Simulation summary

Q: What does r2SCAN give for Co3U3Sb4 (I-43d)?
A: The U 6d orbital occupancy per atom is 3.1, the U 5f orbital occupancy per atom is 2.9, the occupied U 5f band centre relative to E_F is -0.85 eV, the Co 3d orbital occupancy per atom is 7.8, the occupied Co 3d band centre relative to E_F is -2.00 eV and the Sb 5s orbital occupancy per atom is 1.4.

Task: estimate the r2SCAN result for CuRh2Fe (Fm-3m).
Answer: optical reflectivity R at 450 nm 66 %, optical reflectivity R at 550 nm 66 %, optical reflectivity R at 633 nm 65 % and optical reflectivity R at 650 nm 64 %

Q: What does r2SCAN+rVV10 give for UPbBr6 (C2/c)?
A: The electron effective mass m_n* (density of states) is 15 m_0, the effective DOS N_c (T = 300 K) is 1.4e+21 per cm³, the separation between the lowest conduction band and the next one of the same spin is 0.00 eV, the separation between the spin-up and spin-down conduction band minima is 0.86 eV, the m_h* (DOS) is 16 m_0 and the 300 K effective density of valence-band states N_V is 1.6e+21 per cm³.

Task: estimate the r2SCAN result for Ga2In6Ba (P4/mmm).
Answer: CIE L* 90, CIE a* -2, b* value 2 and metric chroma C*_ab 2